Computed values

| compound | space group | case | theory | remark | result | observed |
|---|---|---|---|---|---|---|
| C10H8N2S2 | P21/c | - | r2SCAN+rVV10 | - | electron effective mass 1.58 m_e | - |
| CS2 (carbon disulphide) | P42/mnm | - | rMS-RPBEl | doubtful | electron effective mass 1.64 m_e | - |
| SrNiP6 | C2/m | at the lattice parameters of SrPdP6 | HSE06 hybrid DFT | - | computed minimum direct band gap 0.647 eV | - |
| InGa5P2As4 | Pm | +1.2% biaxial strain in the (001) plane | HSE06 hybrid DFT | - | electron effective mass 0.07 m_e | - |
| SrHfSb2 | R-3m | - | r2SCAN meta-GGA | - | volume 30 Å³/atom | - |
| InSnCu2 | P-3m1 | P-3m1 order with 25% unlike pairs | HSE06 hybrid DFT | - | computed bandgap 0.0 eV | - |
| Na2VS2F | C2/m | - | DFT (PBEsol) | - | unit cell dimension a 5.900 Å; b-axis lattice constant 3.395 Å; cell length c 9.319 Å; calculated density 3.203 g cm⁻³; mean distance to the closest neighbouring atom 2.378 Å; cell angle beta (conventional cell) 90.08 ° | - |
| C10H2F4O2S | P-1 | at 4 GPa | r2SCAN+D4 | - | computed bandgap 3.2 eV | - |
| ScHf4Fe5 | P4/mmm | - | MACE-MPA-0 (machine-learned potential) | - | lowest ω_opt(Γ) (< 0 if imaginary) 46.87 cm-1 | - |
| Sn8S4SeTe3 | C2/m | +2% strain along [001], no Poisson relaxation | MACE-MPA-0 (machine-learned potential) | - | energy difference ΔE with respect to the unstrained lattice 2.048 meV per atom; uniaxial stress σ (positive in tension) 1.115 GPa | - |
| MnZn12 | Im-3 | at the lattice parameters of MnAl12 | r2SCAN meta-GGA | - | magnetic moment 0.3 μ_B/atom | - |
| ZrAuSb | Pnma | - | r2SCAN meta-GGA | - | B0 106 GPa | - |
| La2Cu2Au3 | C2/m | - | r2SCAN meta-GGA | - | computed bandgap 0.0 eV | - |
| Ag2ZnGa2S5 | Cm | -1% biaxial strain in the (001) plane | r2SCAN meta-GGA | - | harmonic mean of the directional hole effective masses 0.812 m_e; energy difference ΔE with respect to the unstrained lattice 1.199 meV per atom; ⟨σ∥⟩ (tension positive) -0.889 GPa | - |
| VPt2Se3Te3 | P31m | - | rev-vdW-DF2 | - | computed bandgap 0.0 eV | - |
| SiO2 (silicon dioxide) | P6322 | -2.4% uniaxial strain parallel to [0001] | r2SCAN meta-GGA | - | electron effective mass 0.58 m_e | SiO2 (amorphous): electron mass = 0.5 m_e (film, tunnelling effective mass, thermally grown thin oxide, Fowler-Nordheim tunnelling) |